First-principles data

crystal & case & method & remark & result \\
\hline
β-phase ZrF$_{4}$(100) with a single added ZrF$_{4}$ unit & reaction ZrBr2* + 2 F* → ZrF2Br2(g) at the added Zr atom (originally bonded to 6 F), lateral cell area of 1.54 nm² & HSE06-D3(BJ)//r2SCAN+rVV10 & not checked against measurements & E$_{des}$ of the etch product 1.45 eV \\
amorphous Ga-Zn-O with Ga:Zn = 5:1 & O atom (bonded to 2 Ga and 1 Zn; 2.73 Å from the defect) at an O vacancy (charge 0; the missing O was bonded to 2 Ga and 1 Zn; nearest metals Zn at 1.6 Å, Ga at 1.7 Å, Ga at 1.7 Å, Ga at 3.2 Å and Ga at 3.7 Å) & DFT-r2SCAN & such values missed their lab check; a learned potential made the glass & ¹⁷O QCC (C_Q) 5.31 MHz; electric field gradient asymmetry parameter 0.56 \\
amorphous In-Ga-O with In:Ga = 1:2 & O atom (bonded to 1 In and 2 Ga; 3.91 Å from the defect) at an O vacancy (charge +2; the missing O was bonded to 2 In and 1 Ga; nearest metals Ga at 2.0 Å, In at 2.1 Å, In at 2.5 Å, In at 3.0 Å and In at 3.2 Å) & HSE06 on r2SCAN geometries & such values missed their lab check; a learned potential made the glass & ¹⁷O QCC (C_Q) 4.08 MHz \\
an extra H atom in amorphous W36Si14N50 & mean over cells, most stable site half filled in equilibrium with ideal H2 gas & RPBE on rescaled r2SCAN geometries & not checked against measurements; a site's energy may be too low, if the glass itself settled; a learned potential made the glass & log10 gas pressure (bar, 25 °C) -1.8; log10 gas pressure (bar, 100 °C) -0.1; log10 gas pressure (bar, 400 °C) 3.1 \\
gas-phase reaction Rh(NH$_{2}$)F$_{5}$ + NH$_{3}$ → Rh(NH$_{2}$)$_{2}$F$_{4}$ + HF & - & transition-state theory with Eckart tunneling on ωB97M-V//ωB97X-D3(BJ) & this method missed its lab check on rates; spin-contaminated; needs a change of spin, so may be far slower; another path, which needs no crossing of spins, may set the rate; overstated, as the saddle lies below the reactants & common logarithm of the quartet-path rate coefficient (cm³ molec⁻¹ s⁻¹) in the high-pressure limit (HPL) at 100 °C -9.3; common logarithm of the quartet-path rate coefficient (cm³ molec⁻¹ s⁻¹) in the high-pressure limit (HPL) at 200 °C -9.5; common logarithm of the quartet-path rate coefficient (cm³ molec⁻¹ s⁻¹) in the high-pressure limit (HPL) at 300 °C -9.8; common logarithm of the quartet-path rate coefficient (cm³ molec⁻¹ s⁻¹) in the high-pressure limit (HPL) at 400 °C -10.1 \\
gaseous InMe(vinyl) & name: methyl(vinyl)indium & G0W0@ωB97X-D3(BJ)//ωB97X-D3(BJ) & not checked against measurements & BE of occupied level 1 (levels counted from the highest, degeneracies grouped) 7.1 eV; BE of occupied level 2 (levels counted from the highest, degeneracies grouped) 9.1 eV; BE of occupied level 3 (levels counted from the highest, degeneracies grouped) 9.6 eV; BE of occupied level 4 (levels counted from the highest, degeneracies grouped) 10.1 eV; BE of occupied level 5 (levels counted from the highest, degeneracies grouped) 11.9 eV; BE of occupied level 6 (levels counted from the highest, degeneracies grouped) 12.5 eV \\
individual Cl atom on a defect-free, free-standing trigonal prismatic (1H) WSe$_{2}$ monolayer & in its as-landed position & r2SCAN+rVV10 & - & calculated band gap at Γ for a periodic sheet of 81 atoms 0.50 eV \\
hydroxyl-terminated bixbyite In$_{2}$O$_{3}$(111) with 3.4 bridging OH groups per square nanometer & F atom (in C2F3O2; bonded to C; one of 3 alike) of the adsorbed product of the step OH* + CF3COOH → O2CCF3* + H2O, θ = 0.56 nm⁻² & PBEsol ΔSCF on r2SCAN+rVV10 geometries & not checked against measurements; the product may have lower forms & chemical shift ΔE$_{b}$ of the fluorine 1s binding energy relative to fluorine bonded to carbon in CF$_{3}$COOH vapour -1.69 eV \\
vitreous Y$_{2}$O$_{3}$ & reaction Y-O + NH3 → Y-NH2 + H-O of one molecule with one Y-O bond, one typical site with d(Y–O) = 2.21 Å, CN(attacked Y) = 6 O, CN(leaving O) = 4 Y, ∠Y–O–Y = 94°, 106° and 132° to this bond & transition-state theory on r2SCAN+rVV10 & not checked against measurements; a learned potential made the glass; other bonds change too; the highest of 2 saddles; includes the molecule's move from another atom, where it may react more easily; the attacked bond doesn't fully break; no tunnelling or back reaction & log10 prefactor (s⁻¹, incl. ZPE term, 25 °C) 12.6; log10 prefactor (s⁻¹, incl. ZPE term, 400 °C) 13.0; log10 prefactor (s⁻¹, incl. ZPE term, 900 °C) 13.1 \\
bilayer of MoSiGeN4 (N-Ge-N-Mo-N-Si-N from the bottom) on WSi2N4 in AbBcBbA AcCbCcA stacking & registry given bottom first, anions in caps, strained to a shared lattice constant a & HSE06-D3(BJ) on r2SCAN+rVV10 geometries & not checked against measurements; sensitive to the layer spacing, which this method didn't relax & E$_{rel}$ (reference: AbBcBbA BaAcAaB stacking) 115.62 meV per unit cell \\
hydroxylated (0001) surface of wurtzite ZnO with 5.6 bridging OH groups per nm² & Ga atom (in CH4GaO; bonded to O and C, and to 2 O of the surface) of the adsorbed product of the step O-GaMe2* + H2O → O-GaMe(OH)* + CH4 (earlier: GaMe3 binds at O-H and loses Me as CH4), θ = 0.92 nm⁻² & HSE06 ΔSCF on r2SCAN+rVV10 geometries & not checked against measurements; the slab has an unscreened polarization field; the product may have lower forms & Ga 2p3/2 core-level shift (CLS) from gallium coordinated to 3 C in an isolated GaMe3 molecule -2.84 eV \\
amorphous In-Zn-O with In:Zn = 1:3 & O atom (bonded to 2 In and 2 Zn; 3.15 Å from the defect) at an O vacancy (charge +2; the missing O was bonded to 1 In and 3 Zn; nearest metals Zn at 2.3 Å, Zn at 2.3 Å, Zn at 2.5 Å, In at 2.5 Å and Zn at 3.1 Å) & DFT-r2SCAN & not checked against measurements; a learned potential made the glass; includes a lasting rearrangement of the glass; without the cell's charged background, about 0.2 eV higher per unit of positive charge; with the core hole its sign may differ & O 1s XPS binding energy shift (initial-state approximation) referenced to the mean of all O sites in the defect-free film -0.42 eV; initial-state ΔBE(O 1s) vs. the same atom without the defect -0.26 eV \\
bilayer of a-ZrO$_{2}$ on top of a-SiO$_{2}$ & interstitial H (charge -1; 3.1 Å into the amorphous ZrO2 from the interface; nearest its centre are H at 0.0 Å, Zr at 2.0 Å and Zr at 2.1 Å) in a stack & PBEsol on HSE06 geometries & atoms' shifts narrowly missed their lab check; one small model of the interface & initial-state Zr 3d binding energy shift due to the defect, for a single atom 3.8 Å from the defect centre -0.20 eV \\
gas-phase dissociative electron attachment e⁻ + WO2(OMe)2 → WO2(OMe) + OCH3⁻ & - & CCSD(T)//ωB97X-D3(BJ) & not checked against measurements & reaction threshold energy from thermochemistry at 0 K 3.10 eV \\
zinc blende Al$_{0.67}$Sc$_{0.33}$N:As with As on 4.17% of anion sites & unstressed, disorder represented by a single Al$_{32}$Sc$_{16}$N$_{46}$As$_{2}$ quasirandom cell & r2SCAN+rVV10 & not checked against measurements & a 4.580 Å \\
theta-alumina & complex of a Mg dopant on an Al site and a Mg dopant on an Al site, charge 0, spin 1, on the Al site with 6 O at a mean 1.93 Å and the Al site with 6 O at a mean 1.93 Å, about Ci symmetry, nucleus: Al with 6 O at 1.87 to 1.96 Å, 1.96 Å from the atom with the most spin, mean of 2 alike & DFT-HSE06 & the isotropic part lacks core polarization & a$_{iso}$(²⁷Al) -7.66 MHz; ²⁷Al dipolar hyperfine coupling b (A$_{∥}$ = a$_{iso}$ + 2b) 0.53 MHz \\